Simulation summary

ZnSnAs2 (110) (I-42d) with an InGaAs2 (100) (P-4m2) [zincblende (110)] overlayer | r²SCAN+rVV10 with HSE06 band edges (remark: not checked against measurements) | valence-band edge of InGaAs2 above that of ZnSnAs2: 0.01 eV | conduction-band edge of InGaAs2 above that of ZnSnAs2: -0.07 eV
PdSb–InAs (001) interface | r²SCAN with HSE06 band edges (remark: this method failed its lab check) | n-type Schottky barrier: -0.39 eV | p-type Schottky barrier: 0.64 eV